Calculated properties

[DFT-PBEsol] Ti2WC2Si (P-6m2, hexagonal): DOS within ~0.4 eV of EF = 0.400 states/eV per atom, shear modulus (VRH average) = 141.8 GPa, modulus of elasticity (Hill average) = 352.7 GPa, elastic stiffness constant C11 = 388.9 GPa, elastic stiffness constant C12 = 112.0 GPa, elastic stiffness constant C13 = 173.6 GPa
[r2SCAN+D3(BJ)+SOC] Ta3NbC2Se4 (Cm, monoclinic): DOS within ~0.4 eV of EF = 0.209 states/eV per atom
[TM] ScTiAl6 (Fm-3m, cubic): DOS within ~0.4 eV of EF = 0.418 states/eV per atom, alloy formation enthalpy from the Pm-3m parent compounds TiAl3 and ScAl3 = 6.385 meV atom⁻¹
[r2SCAN+D3(BJ)-ATM] TiZnGa2 (C2/m, monoclinic): DOS within ~0.4 eV of EF = 0.278 states/eV per atom
[DFT-r2SCAN] YCu2Ag2Zn2 (Imm2): DOS within ~0.4 eV of EF = 0.409 states/eV per atom, frequency of the highest optical mode at Γ in the computed cell = 236.6 cm^-1, alloy formation enthalpy from the I4/mmm parent compounds YCu4Zn2 and YAg4Zn2 = 30.69 meV atom⁻¹
[DFT (LDA)] CdPbGeO4 (Pmc21, orthorhombic): DOS within ~0.4 eV of EF = 0.127 states/eV per atom
[DFT-HSE06] Ge4S3Se3Te2 (P3m1, trigonal): DOS within ~0.4 eV of EF = 0.324 states/eV per atom
[vdW-DF-C09] Ti2MoTe6 (C2/m): DOS within ~0.4 eV of EF = 0.649 states/eV per atom
[DFT-HSE06] Hf3Rh6Zn2Ga (Immm, orthorhombic): DOS within ~0.4 eV of EF = 0.338 states/eV per atom
[DFT-HSE06] TaMoAu (Cmmm): DOS within ~0.4 eV of EF = 0.459 states/eV per atom, frequency of the highest optical mode at Γ in the computed cell = 253.6 cm^-1
[DFT-HSE06] Ti3AlN4 (Pm-3m, cubic): DOS within ~0.4 eV of EF = 0.273 states/eV per atom
[DFT-HSE06] Ti6W3Ni2Pd (Immm, orthorhombic): DOS within ~0.4 eV of EF = 0.394 states/eV per atom, alloy formation enthalpy from the Fm-3m parent compounds Ti2WNi and Ti2WPd = 2.095 meV atom⁻¹
[DFT-PBEsol] Sc4Zn3CdSn4 (Imm2, orthorhombic): DOS within ~0.4 eV of EF = 0.431 states/eV per atom, frequency of the highest optical mode at Γ in the computed cell = 225.3 cm^-1
[DFT-r2SCAN] AlInGa4P2Sb4 (Cm, monoclinic): DOS within ~0.4 eV of EF = 0.060 states/eV per atom, frequency of the highest optical mode at Γ in the computed cell = 346.7 cm^-1, alloy formation enthalpy from the P3m1 parent compounds InGa2PSb2 and AlGa2PSb2 = 0.705 meV atom⁻¹
[DFT-HSE06] HgGeTe (P3m1): DOS within ~0.4 eV of EF = 0.140 states/eV per atom
[WC] HfZrMoN3 (P63mc, hexagonal): DOS within ~0.4 eV of EF = 0.467 states/eV per atom
[AM05] WRhO4 (Cmmm, orthorhombic): DOS within ~0.4 eV of EF = 0.280 states/eV per atom
[DFT-r2SCAN] PMCA copper zinc tin selenide: DOS within ~0.4 eV of EF = 0.188 states/eV per atom, frequency of the highest optical mode at Γ in the computed cell = 222.4 cm^-1
[DFT-HSE06] NiPd3In8 (Pm-3m, cubic) (remark: doubtful): DOS within ~0.4 eV of EF = 0.300 states/eV per atom
[DFT-PBEsol] Mn3AuN (P-4m2): DOS within ~0.4 eV of EF = 0.897 states/eV per atom, shear modulus (VRH average) = 82.64 GPa, modulus of elasticity (Hill average) = 207.4 GPa, elastic stiffness constant C11 = 263.9 GPa, elastic stiffness constant C12 = 88.72 GPa, elastic stiffness constant C13 = 75.32 GPa
[DFT-PBEsol] Pt4Si5Ge3 (P-43m, cubic): DOS within ~0.4 eV of EF = 0.346 states/eV per atom, frequency of the highest optical mode at Γ in the computed cell = 358.9 cm^-1, alloy formation enthalpy from the Fm-3m parent compounds PtSi2 and PtGe2 = 22.67 meV atom⁻¹
[DFT-HSE06] In5GaS8 (I-4, tetragonal), uniaxial [110] strain of +2%: DOS within ~0.4 eV of EF = 0.227 states/eV per atom, E(ε) − E(0) = 2.011 meV atom⁻¹, axial stress under uniaxial loading (tensile positive) = 1.210 GPa
[TASK] FeCo (Amm2): DOS within ~0.4 eV of EF = 0.865 states/eV per atom, spin polarization P close to the Fermi level = -73.31 %, largest on-site spin moment = 2.772 μ_B; vs experiment: FeCo (Pm-3m): ordered moment = 2.9 μB (for Fe)
[DFT (LDA)] Mg3CdB8 (P6/mmm, hexagonal): DOS within ~0.4 eV of EF = 0.216 states/eV per atom
[r2SCAN-L] La4Pt4SbAs3 (Imm2, orthorhombic): DOS within ~0.4 eV of EF = 0.378 states/eV per atom
[PBEsol+SOC] CaNi4O8 (R-3m, rhombohedral), -1.5% uniaxial deformation along [0001], cell otherwise fixed: DOS within ~0.4 eV of EF = 0.578 states/eV per atom, largest on-site spin moment = 1.289 μ_B, maximum magnitude of the site-projected orbital moment = 0.097 μ_B
[DFT-HSE06] Ta5NbC2N4 (Amm2, orthorhombic): DOS within ~0.4 eV of EF = 0.178 states/eV per atom
[SCAN+rVV10] Ir4Co (I4/m, tetragonal): DOS within ~0.4 eV of EF = 0.836 states/eV per atom, spin polarization P close to the Fermi level = -7.70 %, largest on-site spin moment = 1.877 μ_B
[DFT (LDA)] Ni5AuSn6 (R-3): DOS within ~0.4 eV of EF = 0.469 states/eV per atom
[PBEsol+SOC] TaCo3 (Fmmm, orthorhombic): DOS within ~0.4 eV of EF = 1.224 states/eV per atom, largest on-site spin moment = 0.905 μ_B, maximum magnitude of the site-projected orbital moment = 0.055 μ_B
[LDA (VWN)] Co2RhNi3Sc6 (Immm, orthorhombic): DOS within ~0.4 eV of EF = 0.666 states/eV per atom
[DFT-HSE06] TiB (Pnma): DOS within ~0.4 eV of EF = 0.354 states/eV per atom